the thermal Rh ALD recipe on Rh(211) with Rh(HFAC)(CO)₂ dosed first and B₂H₆ second (doses: 10 Pa for 2 s then 100 Pa for 10 s, with 5 s purges, hfac: hexafluoroacetylacetonate) was studied in a mean-field microkinetic model on RPBE//rev-vdW-DF2 (worse than guessing on published processes) (remark: this model missed its lab check; every site acts as a step edge in the model; the precursor already loosens a ligand as it lands; the model has no sink for the precursor's carbon, so any that stays limits growth; saturation is unsure, as dense layers rebuild the surface; no growth of Rh, with solid B favoured; that may be false, as this functional puts deposition too far uphill; not yet steady), where its net Rh GPC at 100 °C equals 0.0092 atoms/nm².